First-principles data

K3NaMo2O8 [C2/c]; the Bethe-Salpeter equation for an X-ray absorption spectrum (on r2SCAN's bands) (remark: at one of O's 4 sites); Bethe–Salpeter O 1s photoabsorption cross section at the lowest-energy peak: 2.75 Mb
wittichenite (Cu3BiS3); DD-r2SCANH with spin-orbit coupling; difference between the lowest direct and fundamental band gaps (E_dir − E_g) in DD-r2SCANH: 0.11 eV
TaSc4N5 [I4/m]; PBEsol; ρ(300 K): 17.6 μΩ-cm
strontium zinc oxide (SrZnO2) [Pnma], (012) facet; r2SCAN+rVV10; surface energy γ: 1.30 J/m²
lead zirconate (PbZrO3) [R-3]; strained cells' levels (r2SCAN, without spin-orbit coupling); DP constant for holes: 1.3 eV
CaLaNi2 [Amm2]; r2SCAN; mean atomic volume: 22.3 Å³/atom
SnGa3Ba2 [Fmmm], (012) facet; r2SCAN; surface energy γ: 0.65 J/m²
Rh2TcTi3 [P4/mmm]; r2SCAN; calculated band gap: 0.00 eV
In2MgSe2S2 [R-3m]; r2SCAN+rVV10; κ_lat along the a axis at room temperature from the phonon Boltzmann equation in r2SCAN: 11.11 W/mK; κ_ph(300 K) parallel to b from the Peierls–Boltzmann equation at the r²SCAN level: 11.11 W/mK; lattice thermal conductivity along the c axis at room temperature (BTE, r2SCAN): 1.63 W/mK; phonon MFP at 50% of cumulative κ_L at room temperature from the Boltzmann transport equation with r2SCAN: 56.1 nm; isotopically pure average lattice thermal conductivity at room temperature (r2SCAN, BTE): 8.10 W/mK; four-phonon scattering fraction for heat-carrying modes at room temperature from the Boltzmann transport equation with r2SCAN: 13.7 %
popovite (Cu5O10As2); r2SCAN+U; phonon mean free path at 50% cumulative lattice thermal conductivity at room temperature (BTE, r2SCAN+U): 9.9 nm; r2SCAN+U BTE 4ph share of heat-carrying phonon scattering at room temperature: 22.0 %; ratio of polycrystalline (50 nm grains) to single-crystal lattice thermal conductivity at room temperature in r2SCAN+U: 77.2 %
Co2FeB [Pnma]; r2SCAN; formation energy per atom: -0.18 eV per atom
copper cadmium tin sulfide (Cu2CdSnS4) [Pmn21], (010) facet; r2SCAN+rVV10; surface energy γ: 0.37 J/m²
ordered Mg0.5Hg0.5Se [Pmn21]; ensemble Monte Carlo (on r2SCAN's valleys corrected by HSE06); maximum of the electron velocity–field curve: 1.70 10⁷ cm/s; electric field to reach 90% of the maximum electron drift velocity: 26 kV/cm; electron mobility parallel to the electric field (Monte Carlo): 650 cm²/Vs; average electron transit velocity for the first 50 nm traveled in a 100 kV/cm field: 3.09 10⁷ cm/s
Bi3In5 [I4/mcm], no spin; r2SCAN+rVV10; volumetric mass density: 8.85 g/cm³; E_coh per atom: 2.58 eV per atom; electronic DOS g(E_F): 0.486 per eV per atom
orthorhombic LaInO3 [Pnma]; an independent-particle absorption spectrum (r2SCAN+rVV10, shifted to HSE06's gap); calculated blueshift of the optical absorption onset from the electronic band gap: 0.45 eV; optical anisotropy Δn (589 nm): 0.032; refractive index n (λ = 589 nm): 2.09
Ti3Te2 [I4/mmm]; r2SCAN+rVV10, from the optical spectrum; plasma frequency of the Drude term: 1.97 eV